Calculated properties

Compound & Symmetry & System & Functional & Remark & Result \\
\hline
amorphous-phase In$_{2}$O$_{3}$ & - & In atom (bonded to 6 O; 3.50 Å from the defect) at interstitial H (charge +1; as a hydroxyl; nearest metals In at 2.4 Å, In at 2.4 Å, In at 2.5 Å, In at 2.7 Å and In at 3.5 Å) & r²SCAN & not checked against measurements; a learned potential made the glass; the structure isn't a minimum in HSE06; without the cell's charged background, about 0.2 eV higher per unit of positive charge; with the core hole its sign may differ & initial-state In 1s binding energy relative to the average for indium in the defect-free film -0.02 eV; initial-state indium 1s core-electron binding energy minus that of the same atom without the defect 0.08 eV \\
H interstitial in amorphous In-Mg-Zn-O (In:Mg:Zn = 3:1:2) & - & In–H–In bridge in charge state -1, bonds of 1.88 and 2.02 Å, min. H···O separation 2.48 Å & r²SCAN & a learned potential made the glass; this method's wavenumbers just missed their lab check & highest hydrogen mode frequency, harmonic 1382 cm^-1; Bader atomic charge of H -0.47 e \\
MgZnO$_{2}$ (Pmc2₁) with 12.5% Si substitution for Zn (2.6×10²¹ cm⁻³) & - & long-range-ordered alloy, q = 0 dopant with periodic images, r2SCAN lattice of the undoped host, site point group m, no SOC & HSE06 on r²SCAN geometries & not checked against measurements; the host is distorted throughout the cell; the valence band edge is ill-defined & computed average in-gap impurity band energy relative to the VBM 2.84 eV; computed E$_{min}$ − E$_{VBM}$ for the impurity band in the gap 2.25 eV; computed upper edge of the in-gap impurity band relative to the VBM 2.98 eV; proportion of in-gap impurity band states occupied by electrons 100 %; proportion of the impurity-induced gap states residing on silicon 2 %; contribution of the atoms neighboring Si to the in-gap impurity band 2 % \\
HfZrO4 & Pc & Sr on Hf's site next to Ta on Hf's site, polar orthorhombic phase, Hf and Zr in alternate (001) planes, charge -2, spin 1/2, about C1 symmetry, nucleus: Hf with 7 O at 2.03 to 2.26 Å, 3.75 Å from the atom with the most spin & DD-PBE0 on HSE06 geometries & hardly checked against measurements for such a metal; the isotropic part lacks core polarization & ¹⁷⁷Hf isotropic hyperfine parameter a$_{iso}$ 2.52 MHz; ¹⁷⁷Hf dipolar HFC A$_{dip}$ (A∥ = A$_{iso}$ + 2A_dip) 0.40 MHz \\
clean wurtzite ZnO(10$\bar{1}$0) & - & ordered monolayer of the carboxylic acid C7H5F9O2 (R-COOH → RCOO* + H*, R = 1H,1H,2H,2H-perfluorohexyl, H* on a surface anion), molecular coverage 2.39 nm⁻², 2 per periodic cell & rev-vdW-DF2 & this kind of calculation missed its lab check; such changes were mostly too negative & coating-induced work function change Δφ from the vacuum level shift under flat-band conditions 0.33 eV \\
gaseous BCl2(NMe2) & - & name: dichloro(dimethylamino)borane & binary-encounter-Bethe (BEB) theory on G0W0 levels//ωB97X-D3(BJ) & not checked against measurements & total ionisation cross section σ$_{ion}$ for 70 eV electrons 16.6 Å²; total ionisation cross section σ$_{ion}$ for 100 eV electrons 16.0 Å²; total ionisation cross section σ$_{ion}$ for 200 eV electrons 12.6 Å²; total ionisation cross section σ$_{ion}$ for 500 eV electrons 7.28 Å²; total ionisation cross section σ$_{ion}$ for 1000 eV electrons 4.39 Å² \\
the gas-phase dissociation Hf(allyl)(NMe2)3 → Hf(NMe2)3 + allyl & - & - & B2GP-PLYP-D3(BJ)//ωB97X-D3(BJ) & not checked against measurements & bond dissociation energy D_0 3.06 eV \\
the gas-phase dissociation AsH(OiPr)2 → AsH(OiPr) + OiPr & - & - & r²SCAN-D4//ωB97X-D3(BJ) & not checked against measurements & bond dissociation energy D_0 2.94 eV \\
monoclinic ZrO$_{2}$ & P2$_{1}$/c, monoclinic & arsenic atom occupying an oxygen lattice site, 3-fold Zr-coordinated O site, mean distance 2.09 Å, total magnetic moment 0 μB for q = +1 and 1 μB for q = 0, metastable configuration for q = +1 & r²SCAN & it has rearranged away from the named sites; a lower electronic state was found; one charge is never the lowest (negative U); the host also self-traps holes; such energies were too low in their lab check & vertical transition energy for radiative hole capture, initial charge state 0 1.25 eV \\
amorphous In-Ga oxide (In:Ga = 3:1) & - & Ga atom (bonded to 6 O; 2.41 Å from the defect) at two interstitial H from a split H2 (charge 0; as one H on metal and a hydroxyl; the metals nearest to either H are In at 1.9 Å, In at 2.4 Å, Ga at 2.4 Å, In at 2.5 Å and In at 2.9 Å) & r²SCAN & not checked against measurements; a learned potential made the glass; with the core hole its sign may differ & initial-state Ga 1s binding energy relative to the average for gallium in the defect-free film -0.10 eV; initial-state gallium 1s core-electron binding energy minus that of the same atom without the defect 0.19 eV \\
adsorbate-free Si(001)-(2×1) strained biaxially by −1.5% in the surface plane & - & neutral Sb atom on Si's site, A = 2.29 nm² per surface cell & RPBE//r²SCAN+rVV10 & r2SCAN+rVV10 missed its lab check; may include the trapping of the dopant's carrier; the reference's carrier lies at the surface, so it depends on that one's depth & energy of the atom in the second layer relative to the ninth layer -0.53 eV \\
Co(iPr-amd)2 plus CH$_{3}$OH thermal ALD route to Co on Co(0001), precursor dosed first & - & doses: 10 Pa for 2 s then 100 Pa for 10 s, with 5 s purges, iPr-amd: N,N'-diisopropylacetamidinate & a mean-field microkinetic model on optB88-vdW//rev-vdW-DF2 (worse than guessing on published processes) & this model missed its lab check; the precursor already loosens a ligand as it lands; the model has no sink for the precursor's carbon, so any that stays limits growth; saturation is unsure, as dense layers rebuild the surface; no growth of Co, with solid C favoured; that may be false, as this functional puts deposition too far uphill & net Co growth per cycle at 100 °C 0.00 atoms/nm²; net Co growth per cycle at 200 °C 0.00 atoms/nm²; net Co growth per cycle at 300 °C 0.00 atoms/nm²; net Co growth per cycle at 400 °C 0.00 atoms/nm² \\
an O vacancy near the interface of amorphous SiO2 on monolayer MoS2 & - & 4.5 Å into the amorphous SiO2 from interface 1, total charge 0, reaction: Si-Si + H2 → Si-H + H-Si & r²SCAN+rVV10 & one path at one site in one model; may include a change elsewhere in the stack; not checked against measurements & barrier for the forward reaction 2.60 eV; reverse reaction barrier 2.76 eV; total-energy change from initial to final state -0.16 eV \\
O-site Cl dopant in low-density a-InGaZnO$_{4}$ (4.75 g/cc) & - & threefold O site in the pristine host, with Ga at 1.82 Å and In at 2.06 and 2.11 Å & DD-PBE0 & a learned potential made the glass; not checked against measurements; one site in one model; a lower form of another sort isn't counted & Fermi level, counted upwards from the conduction band minimum, at which the ion takes two electrons and parts into a neutral O vacancy and a distant ion (charge +1) -0.90 eV \\
Mo_Ti defect 1.1 Å beneath the Si/Ti-terminated (0001) surface of Ti$_{5}$Si$_{3}$ & - & - & RPBE on rescaled rev-vdW-DF2 geometries & the same calculation in rev-vdW-DF2 missed its lab check on pure metals & substitutional formation energy E$_{form}$ (Mo supplied by solid molybdenum, Ti removed to solid titanium) 0.28 eV; segregation energy E$_{seg}$ with respect to the same type of site at a depth of 3.8 Å (negative if this site is favoured) 0.10 eV \\
rutile GeO$_{2}$ & - & fluorine atom occupying an oxygen lattice site paired with a nitrogen atom occupying an oxygen lattice site, charge +1, spin 1/2, about C2v symmetry, nucleus: N with 3 Ge at 1.89 to 1.97 Å, part of the defect and with the most spin & PBEsol on HSE06 geometries & - & ¹⁴N Fermi contact hyperfine constant 24.1 MHz; ¹⁴N anisotropic hyperfine constant b (A∥ = a + 2b) 36.6 MHz; C$_{Q}$(¹⁴N) 2.35 MHz; spin density integrated over the atom's Voronoi cell 0.768 electrons \\